cassiterite (tin dioxide), mercury dopant on a tin site, charge -1, spin 1/2, about C2h symmetry, nucleus: Sn with 6 O at 2.03 to 2.08 Å, 3.74 Å from the atom with the most spin, mean of 4 alike; DD-PBE0 on HSE06 geometries (remark: rough, as it's sensitive to the k-mesh; the isotropic part lacks core polarization); isotropic ¹¹⁹Sn hyperfine coupling a: 38.0 MHz; axial ¹¹⁹Sn hyperfine coupling b (A∥ = a + 2b): -4.43 MHz